Simulation summary

short-circuited RuO2(100)/Pca2_1-Hf0.5Zr0.5O2(001)/RuO2(100) heterostructure with each electrode terminated by its O plane, 8 cation planes thick, ordered alloy, rutile RuO2 strained to fit the film, abrupt single-domain model, polarization counted from cubic fluorite, with 1/2 O removed and 1/2 F added for each outermost cation at its top interface, polarized toward the top interface; RPBE on r2SCAN+rVV10 geometries (remark: not checked against measurements; an electrode reconstructed); out-of-plane electric field Ez inside the film (negative if antiparallel to P): -7.1 MV/cm
GaSb-I, K dopant on a Ga site (K_Ga); r2SCAN+rVV10; distance between K and its nearest neighbor Sb in the 0 charge state: 3.04 Å; K displacement from the ideal lattice site, charge state 0: 1.53 Å; distance between K and its nearest neighbor Sb in the -1 charge state: 3.00 Å; K displacement from the ideal lattice site, charge state -1: 1.51 Å; distance between K and its nearest neighbor Sb in the -2 charge state: 2.98 Å; K displacement from the ideal lattice site, charge state -2: 1.42 Å
CdTe (F-43m, cubic), in hydrostatic tension; DFT-r2SCAN; hydrostatic stress σh (tension positive) at 0.8% average linear strain: 0.91 GPa; hydrostatic stress σh (tension positive) at 2% average linear strain: 2.09 GPa; hydrostatic stress σh (tension positive) at 4% average linear strain: 3.62 GPa; hydrostatic stress σh (tension positive) at 6% average linear strain: 4.70 GPa; hydrostatic stress σh (tension positive) at 8% average linear strain: 5.44 GPa; hydrostatic stress σh (tension positive) at 10% average linear strain: 5.91 GPa
transition state of the gas-phase ligand exchange Ti(N(CH3)2)2Cl2 + SiH2Cl2 → Ti(N(CH3)2)Cl3 + SiH2ClN(CH3)2, singlet path, step 2 of 2; ωB97X-D3(BJ); d(Ti–N) for the bond broken by the reaction: 2.13 Å; Ti-N MBO (bond broken on reaction): 0.55; d(Si–Cl) for the bond broken by the reaction: 2.35 Å; Si-Cl MBO (bond broken on reaction): 0.59; r_Ti–Cl (bond formed during the reaction): 2.45 Å; Mayer bond order of the new Ti–Cl bond made by the reaction: 0.64
MgF2(110) facet, ligand transfer F* + SiCl4 → Cl* + SiFCl3, which hands Cl to a top Mg atom (originally bonded to 5 F), 1.58 nm² cell; ωB97M-V//r2SCAN+rVV10 (remark: r2SCAN+rVV10 missed its lab check on barriers; a more strongly bound state lies off this path); overall activation barrier including product desorption (maximum energy increase from any state to a subsequent one): 0.68 eV
the reaction CN* → C* + N* on Al/Cu-terminated θ-CuAl2(101); rev-vdW-DF2 (remark: this method missed its lab check; the saddle has no imaginary mode on a rigid slab; the surface itself rearranges); forward barrier Ea,fwd, referenced to the adsorbed reactant: 1.48 eV
C2H5(a) → CH3(a) + CH2(a), RuAl(110), Al/Ru termination; harmonic transition-state theory on r2SCAN+rVV10//rev-vdW-DF2 (remark: the same calculation in rev-vdW-DF2 missed its lab check on barriers; the slab's lower magnetic state isn't used); log10 of the forward rate constant in s⁻¹ at 200 °C: 1.0; log10 of the forward rate constant in s⁻¹ at 300 °C: 3.2; log10 of the forward rate constant in s⁻¹ at 400 °C: 4.8; 300 °C reverse rate constant per site at unit coverages, log10(k/s⁻¹): 2.2
4H-SiC (P63mc, hexagonal), complex formed by a vanadium dopant on a Si site and an As dopant on a Si site, 4H polytype, charge 0, spin 1, on the hexagonal site of Si and the quasi-cubic site of Si, about Cs symmetry, nucleus: Si with 4 C at 1.84 to 1.90 Å, 3.1 Å from the atom with the most spin, mean of 2 alike; DD-PBE0 on HSE06 geometries; Voronoi spin population of the atom: 0.009 electrons
gaseous Ir(allyl), name: (allyl)iridium; G0W0@ωB97X-D3(BJ)//ωB97X-D3(BJ) (remark: not checked against measurements); ionization energy of occupied level 1, counted from the highest, degenerate levels grouped: 6.9 eV; ionization energy of occupied level 2, counted from the highest, degenerate levels grouped: 7.1 eV; ionization energy of occupied level 3, counted from the highest, degenerate levels grouped: 7.7 eV; ionization energy of occupied level 4, counted from the highest, degenerate levels grouped: 8.6 eV; ionization energy of occupied level 5, counted from the highest, degenerate levels grouped: 10.2 eV; ionization energy of occupied level 6, counted from the highest, degenerate levels grouped: 11.1 eV
reaction of SiH(CH3)3 with CH3CH2OH to form SiH(CH3)2(OCH2CH3) and CH4 in the gas phase; ωB97X-D3(BJ); activation entropy at 298 K and 1 bar relative to the separated reactants on the singlet surface: -159.0 J/(mol K); ZPE correction to the singlet barrier height measured from the isolated reactants: -4.8 kJ mol⁻¹
magnesium-doped GaAlAs2 (P-4m2) with [Mg_Ga] = 1.4×10²¹ cm⁻³ (12.5% of that sublattice), ordered alloy, periodic array of neutral dopants, at the undoped r2SCAN lattice, no spin-orbit coupling; TASK on r2SCAN geometries (remark: the same calculation in HSE06 missed its lab check); optical effective mass of the undoped host at the same hole concentration in the rigid-band approximation: 0.503 mₑ; unscreened plasmon energy of the undoped host at matched hole density in the rigid-band approximation (RBA): 1.94 eV
clean monoclinic ZrO2(-111) slab, surface Zr atom (bonded to 6 O, and to O of the adsorbate; 1.3 Å below the adsorbate-free surface's top heavy atom; one of 3 alike) beside intact adsorbed Si(OEt)4, coverage 0.75 per nm²; r2SCAN ΔSCF on r2SCAN+rVV10 geometries (remark: its lab check passed, but had no case like this; less sure for a transition metal in a compound); Zr 3d5/2 BE shift from the substrate signal: 0.17 eV; Zr 3d5/2 core-level shift excluding final-state screening, relative to the same line of the substrate: 0.09 eV; relaxation contribution to the Zr 3d5/2 chemical shift with respect to the substrate peak: 0.08 eV